{"formula": "hydroxylated (-111) surface of monoclinic HfO2 (2.3 terminal OH/nm², 2.3 bridging OH/nm², 2.3 H2O/nm²)", "case": "surface Hf atom (bonded to 7 O, and to F of the adsorbate; 2.4 Å below the adsorbate-free surface's top heavy atom) beside intact adsorbed MoF6, surface concentration Γ = 0.76 nm⁻²", "xc": "PBEsol ΔSCF on r2SCAN+rVV10 geometries", "remark": "its lab check passed, but had no case like this; its calibration, in a metal, may not carry over; a bond of the surface opens; less sure for a transition metal in a compound", "Hf 4f7/2 core-level binding energy (CLBE, from the surface's pre-adsorption vacuum level, aligned to one measured peak) [eV]": 20.97}